Formula, Symmetry, System, Functional, F height above the topmost atom of the film [Å], d_min(F_ads–Al) [Å]
scandium trialuminide, Pm-3m, "freestanding 0.72-nm-thick (110)-oriented thin film, 5 atomic planes, Al termination on each side, ordered F adsorption on the top surface at 4.2 atoms nm⁻²", r2SCAN, 1.23, 1.88
nickel monoaluminide, Pm-3m, "freestanding 1.21-nm-thick (110)-oriented thin film, thickness: 6 atomic layers, adsorbate: F (ordered, top side only), coverage: 8.6 atoms/nm²", r2SCAN, 1.25, 1.90